Formula  System  Functional  Remark  Average bond length for the stretching mode [Å]
SiO2 (amorphous, surface OH: 4.1 nm⁻²)  band of the Mo-Cl stretch of Cl bonded to Mo (one mode per cell) at the reacting site before the step O-H* + (O)2MoCl3* → (O)3MoCl2* + HCl (earlier: MoCl5 binds at O-H and loses Cl as HCl, then the grafted group loses Cl as HCl to another O-H), supercell cross-section 1.5 nm²  rev-vdW-DF2  one small patch, and a learned potential made the glass  2.253